First-principles data

| Formula | Symmetry | System | Theory | Remark | Result |
|---|---|---|---|---|---|
| gaseous AcOMe | - | name: methyl acetate | binary-encounter-Bethe (BEB) theory on Hartree-Fock orbitals with an ωB97M-V threshold | not checked against measurements | total electron-impact ionization cross section Q_ion(100 eV) 9.60 Å²; total electron-impact ionization cross section Q_ion(200 eV) 8.06 Å²; total electron-impact ionization cross section Q_ion(500 eV) 4.93 Å²; total electron-impact ionization cross section Q_ion(1000 eV) 3.04 Å² |
| a 3-atom Ni cluster on monolayer MoSe2 | - | - | r2SCAN+rVV10 | this method missed its lab check; reactions weren't searched for, so a lower one may exist | ΔE (surface-bond-breaking vs lowest-energy intact configuration) -1.47 eV |
| Si(100)-(2×1), with one F on each dimer atom | - | etch step (*Si)SiF3 + HCl(g) → *SiH + SiClF3(g) (HCl breaking the last Si-Si back bond; once the site has reacted with 2 F2), 1.18 nm² cell | transition-state theory on HSE06-D3(BJ)//r2SCAN+rVV10 with a CCSD(T) cluster correction | r2SCAN+rVV10 missed its lab check on barriers | log10 of the reaction rate per free site in s⁻¹ from the gas phase at 1 Torr and 25 °C -29.3; log10 of the reaction rate per free site in s⁻¹ from the gas phase at 1 Torr and 250 °C -15.5; log10 of the reaction rate per free site in s⁻¹ from the gas phase at 1 Torr and 600 °C -8.1; log10 of the forward rate constant (s⁻¹) at 25 °C, starting from the adsorbed reactant -22.1 |
| gaseous IrBr3 | - | name: iridium tribromide | B2GP-PLYP-D3(BJ)//ωB97X-D3(BJ) | not checked against measurements | ionization energy without geometry relaxation 8.98 eV; vertical electron affinity 3.13 eV |
| reaction AlF(NH₂)(g) + e⁻ → Al(NH₂)⁺(g) + F(g) + 2e⁻ | - | - | ωB97M-V//ωB97X-D3(BJ) | not checked against measurements | thermodynamic threshold energy at 0 K 13.22 eV |
| IrAl | Pm3̄m, cubic | cleavage along the (100) plane | DFT (r2SCAN) | this method missed its lab check; leaves out plastic flow and lattice trapping | lowest mode-I Griffith critical stress intensity KG among all crack-front directions 1.30 MPa m^0.5; Griffith K_Ic for the toughest crack-front direction 1.31 MPa m^0.5 |
| the reaction CH3C(CH2)CH3* → CH3C(CH2)CH2* + H* on Ru(0001) | - | - | rev-vdW-DF2 | this method missed its lab check | activation barrier relative to the adsorbed reactant 0.54 eV; ETS relative to the gas-phase reactant -0.94 eV |
| uncovered (110) face of molybdenum | - | surface Mo atom (bonded to 10 Mo, and to In of the adsorbate; level with the adsorbate-free surface's top heavy atom; one of 3 alike) beside reacted InCl3 (split into In (on Mo) and 3 × Cl (on Mo)), coverage 0.89 per nm² | RPBE ΔSCF on r2SCAN+rVV10 geometries | its lab check passed, but had no case like this; other products may be lower | binding energy Eb of the molybdenum 3d5/2 level with respect to the Fermi energy after calibration to one experimental line 227.57 eV; Mo 3d5/2 binding energy shift relative to the substrate peak -0.33 eV |
| the gas-phase ion-pair formation e⁻ + iPr → C3H6⁺ + H⁻ + e⁻ | - | parent molecule: isopropyl radical | ωB97M-V//ωB97X-D3(BJ) | not checked against measurements | thermodynamic threshold energy at 0 K 10.22 eV |
| interstitial H near the SiO₂/Si(110) interface | - | 7.5 Å into the Si from interface 2, bonded to 2 Si at charge +1, bonded to 1 Si at charge -1 | DFT (r2SCAN) | one site in one model; the same calculation in HSE06 missed its lab check | effective correlation energy U (negative for negative-U behavior), charge state 0 -0.17 eV |
| Mn-doped m-Hf₀.₅Zr₀.₅O₂ (P21/c), 3.12 cat% Mn, with 1.56% compensating O vacancies | - | stress-free, one quasi-random Zr16Hf15MnO63 cell | DFT-LDA | not checked against measurements | calculated VBM–CBM gap (counting any defect levels) 1.17 eV |
| Ba₃Cd₂Sb₄ | C2/m, monoclinic | r2SCAN structure, axes b < c < a | hybrid DFT (HSE06) | without dispersion, so weakly bound layers or chains may lie too far apart; its Fermi surface is small, so slight doping could change this greatly; this method found a gap on its coarse mesh, which may be false | ⟨vF⟩ 3.26 ×10⁵ m/s |
| amorphous InGaZnO₄ | - | In atom (bonded to 5 O at 2.05 to 2.20 Å), defect-free, quenched sample 5 | HSE06 on r2SCAN geometries | such values missed their lab check, which had only other elements; a learned potential made the glass | QCC C_Q for In-115 -109 MHz |
| (0001)-oriented wurtzite ZnO between short-circuited oxygen-terminated RuO₂(101) electrodes | - | 8 cation planes thick, rutile RuO2 strained to fit the film, abrupt single-domain model | PBEsol with a finer k-mesh on r2SCAN+rVV10 geometries | the same calculation in r2SCAN+rVV10 missed its lab check; carriers spilled into the film in r2SCAN+rVV10, so barriers and fields reflect a pinned band edge, not the interface; includes any change in the interface's bonding | ferroelectric modulation of the electron barrier height (polarisation away from minus towards the electrode) 1.07 eV |
| 4H-silicon carbide | P6₃mc, hexagonal | interstitial molybdenum (Moᵢ), 4H polytype, neutral, averaged over directions | HSE06 (partly with r2SCAN force constants) + T-matrix and Boltzmann transport | the same calculation in r2SCAN missed its lab check; from a small supercell, whose images affect the defect strongly | number density of defects degrading the 300 K lattice thermal conductivity by 10% 2.2e+18 cm⁻³; number density of defects degrading the 300 K lattice thermal conductivity by 50% 3.3e+19 cm⁻³ |
| polar orthorhombic (Pca21) ZrO2 with Y on 12.5% of the cation sites, Ge on 6.25% of the cation sites and compensating vacancies on 3.12% of the O sites | - | stress-free, one quasi-random Zr26Y4Ge2O62 cell | r2SCAN+rVV10 | not checked against measurements; the polar phase is strongly distorted | bulk modulus K (VRH) 188 GPa; GH 82 GPa |
| InEt3 adsorbed on hydroxylated wurtzite ZnO(0001), with 5.6 bridging OH per nm² | - | coverage 0.92 per nm², intact | ωB97M-V//r2SCAN+rVV10 | not checked against measurements; the slab has an unscreened polarization field; at best metastable, as a reacted form is lower in r2SCAN+rVV10; a bond of the surface opens | electronic adsorption energy ΔE_ads, exothermic negative -1.82 eV |
| rhodium aluminide (RhAl) | Pm3̄m, cubic | interstitial chlorine (Clᵢ) | RPBE + defect scattering theory | not checked against measurements | dilute-limit defect resistivity per at.% 19.7 μΩ cm per at.% |
| amorphous Ga-Zn oxide (Ga:Zn = 1:1) | - | metal with a share of the trapped electrons at an O vacancy (charge 0) | DFT (r2SCAN) | such values missed their lab check; a learned potential made the glass | upper end of the range of unsigned ⁷¹Ga quadrupole couplings C_Q at 10 such gallium sites 37.7 MHz; 1σ scatter in the magnitude of C_Q(⁷¹Ga) over 10 sites occupied by Ga 7.2 MHz |
| electron-attachment-induced cleavage of vapor-phase Ru(O)H₂ into neutral RuH₂ and the atomic oxygen anion | - | - | CCSD(T)//ωB97X-D3(BJ) | not checked against measurements; some of this molecule's thresholds have a large triples correction | thermodynamic threshold energy at 0 K 3.75 eV |
| amorphous 10:1:1 indium-gallium-zinc oxide | - | O atom (neighbours In at 2.09 Å (which has 5 O), In at 2.13 Å (4 O), Zn at 2.17 Å (4 O), In at 2.39 Å (5 O); 1.39 Å from the defect) at an O vacancy (charge +2; the missing O was bonded to 4 In; nearest metals In at 2.1 Å, In at 2.4 Å, In at 2.6 Å, In at 2.6 Å and Zn at 3.4 Å) | LAK with a full core hole on r2SCAN geometries | such values missed their lab check; a learned potential made the glass | E_onset(with defect) − E_onset(without defect) for the same atom's O K-edge absorption -0.07 eV; E_centroid(with defect) − E_centroid(without defect) for the same atom's O K-edge absorption -0.89 eV |
| gaseous isopropylamine (iPrNH2) | - | C atom (bonded to 3 H and C; one of 2 alike), isolated molecule | r2SCAN+rVV10 | - | d(C–H) 1.09 Å; interatomic distance between bonded C atoms 1.52 Å |
| the reaction Ti(CH3)Cl2* → TiCl2* + CH3* on Al-terminated Al3Ti(110) | - | - | RPBE//rev-vdW-DF2 | - | activation barrier relative to the adsorbed reactant 0.44 eV |
| amorphous HfO2 with 6.7 OH per nm² | - | (cyclopentadienyl)tris(dimethylamido)hafnium adsorbed on a full inhibitor layer of methanethiol (bound by MeSH + OH* → CH3S* + H2O; 3.3 per nm²), less one molecule per cell,, 1.19 nm² cell, gas at 10 Pa | transition-state theory on r2SCAN+rVV10 | not checked against measurements; one patch of a glass that a learned potential made; with estimated vibrations | log10 of the equilibrium fractional coverage by the intact molecule at 250 °C, ignoring reactions -4.2 |
| cubic yttrium oxide | - | vacancy-vacancy pair (V(O)–V(Y)), charge -1, on the Y site with 6 O at 2.25 to 2.33 Å | DFT (r2SCAN) | such values missed their lab check, which had only other elements | initial-state ΔBE(Y 3d) vs. defect-free crystal (single atom at r = 2.9 Å from defect center) -0.17 eV; initial-state ΔBE(Y 3d) vs. defect-free crystal (single atom at r = 3.2 Å from defect center) 0.16 eV; initial-state ΔBE(Y 3d) vs. defect-free crystal (single atom at r = 3.3 Å from defect center) 0.20 eV; initial-state ΔBE(Y 3d) vs. defect-free crystal (single atom at r = 3.7 Å from defect center) -0.54 eV; initial-state ΔBE(Y 3d) vs. defect-free crystal (single atom at r = 3.8 Å from defect center) -0.45 eV; initial-state ΔBE(Y 3d) vs. defect-free crystal (single atom at r = 4.2 Å from defect center) -0.53 eV |
| the aqueous equilibrium [Ga(NH2OH)(H2O)5]³⁺ ⇌ [Ga(NH2OH)(OH)(H2O)4]²⁺ + H⁺ | - | ligand, in any protonation state: hydroxylamine | ωB97M-V/SMD//B3LYP-D4 with no outer waters and a literature proton hydration energy | this method missed its lab check; the method's mean absolute error on like measurements is 4.1 log units | acid dissociation constant (pKa) at 25 °C -4.6; standard-state reaction Gibbs free energy (25 °C) -26.0 kJ/mol |
| initially bare InP(110), after adsorbing 8.2 F per nm² | - | reaction HF(g) → F(surface) + 1/2 H2(g), 1.47 nm² cell | rev-vdW-DF2//r2SCAN+rVV10 | r2SCAN+rVV10 missed its lab check on metals; a rebuilt layer, which a real surface needn't reach | mean reaction energy between zero coverage and this coverage -0.60 eV |
| gaseous MoCpH(CO)2⁺ | - | doublet, cation of: dicarbonyl(cyclopentadienyl)hydridomolybdenum | B2GP-PLYP-D3(BJ)//ωB97X-D3(BJ) | - | ΔE_elec (quartet − doublet) 0.52 eV |
| gaseous Ni(MeCp)H⁺ | - | doublet, cation of: hydrido(methylcyclopentadienyl)nickel | ωB97X-D3(BJ) | - | zero-point vibrational energy 3.241 eV |
| an NbOI2-type monolayer of NbOCl2 | - | at -4% biaxial strain, relaxed from a polar start | r2SCAN+rVV10 | not checked against measurements; it has no polar well | Nb-O distance (Nb with 6 neighbors) 1.87 Å; shortest Nb–Cl bond length for 6-coordinate Nb 2.44 Å; longest Nb-Cl distance for 6-coordinate Nb 2.52 Å |
| Cl substituting for Si at the coincidence interface of Si-terminated NiSi2(111) with Ti-terminated TiN(111) | - | one solute atom per 0.88 nm², matched at 7:12 surface cells, rotated by 10.9°, TiN strained by -2.8% and -2.8% | DFT (r2SCAN) | not checked against measurements; an idealized interface, with no sites tried inside the TiN; the conductor would break within itself first | free-surface segregation energy from a substitutional site in bulk NiSi₂ (negative if bound), solute on the NiSi₂ fracture surface -3.06 eV |
| gaseous TiF4(PMe3) | - | name: tetrafluoro(trimethylphosphine)titanium | binary-encounter-Bethe (BEB) theory on Hartree-Fock orbitals with an ωB97M-V threshold | not checked against measurements; Hartree-Fock's electronic state may differ from DFT's | electron-impact ionisation rate coefficient for Maxwellian electrons at kT = 2 eV 1.8e-16 m³/s; electron-impact ionisation rate coefficient for Maxwellian electrons at kT = 3 eV 1.7e-15 m³/s; electron-impact ionisation rate coefficient for Maxwellian electrons at kT = 5 eV 1.4e-14 m³/s; electron-impact ionisation rate coefficient for Maxwellian electrons at kT = 10 eV 8.9e-14 m³/s |